When a C dangling bond (backed by three C, a C on a Si site of the top layer) with added NH2 near the interface of SiO2 on the polar faces of 4H-SiC (model 4) (interface 1 (SiO2 on the silicon face, (0001), of 4H-SiC), 1.1 Å into the 4H-SiC) is calculated with HSE06 (remark: one site in one model; one charge is only metastable; a lower structure may be missing; the defect moves or rebonds away from this site; a broken-symmetry spin state; its depth differs with its charge; this method missed its lab check), the thermodynamic transition level ε(+2/+1) relative to the 4H-SiC valence band maximum is -0.55 eV.
We ran HSE06 on a Si vacancy near the interface of Al2O3 on the (0001) face of 4H-SiC (site bonded to 3 C + 1 O, 0.8 Å into 4H-SiC from interface 1 on its Si face (0001) against Al2O3) (remark: one site in one model; a metastable level; the defect moves or rebonds away from this site; this method missed its lab check) and found that its thermodynamic transition level ε(+2/+1) relative to the 4H-SiC valence band maximum is 1.94 eV, its depth of the +2/+1 charge transition level below the conduction band edge of 4H-SiC is 1.19 eV, its thermodynamic charge-state transition energy (+2/+1) measured from the valence band top of amorphous Al2O3 is 3.54 eV and its E_CBM(a-Al2O3) − ε(+2/+1) is 1.90 eV.